DFT results

Crystal	Space group	Functional	Remark	Highest optical phonon frequency at Γ [cm-1]
Ge2Si	I4_1/amd	PET-OMAD-S (machine-learned potential)	without LO-TO splitting	392